Calculated properties

Compound	Space group	System	Theory	Remark	Result
NdFe4Al8	I4/mmm	-	rMS-RPBEl	-	DOS within ~0.4 eV of EF 0.573 states/eV per atom; spin polarisation in the vicinity of the Fermi level -21.77 %; maximum spin magnetic moment on a single atom 2.696 Bohr magnetons
In2Al2N3P	Pm	neutral missing P atom (v_P), 32 atoms/cell	HISS	-	DOS within ~0.4 eV of EF 0.091 states/eV per atom
W2IrRhNi8	P-4m2	-	GGA-PBEsol	-	DOS within ~0.4 eV of EF 1.039 states/eV per atom; ΔE_mix vs. F-43m WRhNi4 and F-43m WIrNi4 0.507 meV per atom
Rb2NbCl6	Fm-3m	Bi substituting for Nb, 1 in 4	optB88-vdW	doubtful: the average over energy may be far from the value at the Fermi level itself, and can even change the other way	DOS within ~0.4 eV of EF 0.627 states/eV per atom
Y8Ru	P-62m	neutral Ru interstitial, 27-atom cell	GGA-PBEsol	-	DOS within ~0.4 eV of EF 1.161 states/eV per atom
YAuBi2	P4/mmm	Pb-on-Bi substitution (Pb_Bi), 1 of 16 replaced	r²SCAN+rVV10+SOC	-	DOS within ~0.4 eV of EF 0.445 states/eV per atom
InGa2AlAs4	C2/m	neutral As-on-Ga antisite, 32-atom cell	r²SCAN	-	DOS within ~0.4 eV of EF 0.321 states/eV per atom
LaTi2O6	I-42m	-	LDA	-	DOS within ~0.4 eV of EF 0.489 states/eV per atom
La2Au7Al3	P2/m	Pb substituting for Al (next to 2 Al and 6 Au), 1 in 6	r²SCAN	-	DOS within ~0.4 eV of EF 0.410 states/eV per atom
CuGaAl	P4/nmm	neutral missing Ga atom (v_Ga), 24 atoms/cell	MGGAC	-	DOS within ~0.4 eV of EF 0.321 states/eV per atom
NbMoPt2Al4	Pmm2	neutral missing Pt atom (v_Pt) (next to 6 Al, 2 Mo, 2 Nb and 2 Pt), 32 atoms/cell	HSE	-	DOS within ~0.4 eV of EF 0.377 states/eV per atom
W2Mo13	P-1	-	r²SCAN+SOC	-	DOS within ~0.4 eV of EF 0.573 states/eV per atom
Sn3Ge2Si7	Cm	-	rev-vdW-DF2	-	DOS within ~0.4 eV of EF 0.114 states/eV per atom
Pd6In2SnSb	Pmm2	-	GGA-PBEsol	-	DOS within ~0.4 eV of EF 0.454 states/eV per atom
Al (aluminum)	P31m	neutral vacancy (v_Al) (site 1 of 4), 54 atoms/cell	GGA-PBEsol	-	DOS within ~0.4 eV of EF 0.445 states/eV per atom
TaRu3B	Pm-3m	Nb substituting for Ta, 1 in 8	r²SCAN+D3(BJ)	-	DOS within ~0.4 eV of EF 0.281 states/eV per atom
InAu2Sb	P-6m2	-	GGA-PBEsol	-	DOS within ~0.4 eV of EF 0.355 states/eV per atom
MgPtSn	P-62m	-	HSE	-	DOS within ~0.4 eV of EF 0.293 states/eV per atom
Ca2AgZn4Ge3	P-4m2	neutral missing Ca atom (v_Ca), 30 atoms/cell	HSE	-	DOS within ~0.4 eV of EF 0.248 states/eV per atom
Sn3GeTe4	Amm2	-	HSE	-	DOS within ~0.4 eV of EF 0.185 states/eV per atom
SrMgPt2Zn	I-4m2	Ca-on-Sr substitution (Ca_Sr), 1 of 5 replaced	MS-B86bl	-	DOS within ~0.4 eV of EF 0.346 states/eV per atom
V3Mo3B4	C2	Mn-on-vanadium substitution (Mn_V) (12-fold site), 1 of 9 replaced	r²SCAN	-	DOS within ~0.4 eV of EF 0.393 states/eV per atom; spin polarisation in the vicinity of the Fermi level 3.38 %; net spin magnetisation per cell 3.433 Bohr magnetons; maximum spin magnetic moment on a single atom 2.936 Bohr magnetons
fluorite urania	-	-	LDA	doubtful	DOS within ~0.4 eV of EF 1.581 states/eV per atom; spin polarisation in the vicinity of the Fermi level 73.87 %
SrCaPdGa	C2	In substituting for Ga, 1 in 7	r²SCAN+SOC	-	DOS within ~0.4 eV of EF 0.591 states/eV per atom